DFT results

Calculations on Pt3S8Zr (P-3m1) with r2SCAN+D3(BJ) (remark: without LO-TO splitting) yield an ω_max(Γ) of 350 1/cm.
With HSE06+D3, we obtain for B2Cl3I3 (Pm) (at 3 GPa) (remark: without LO-TO splitting) an ω_max(Γ) of 944 1/cm.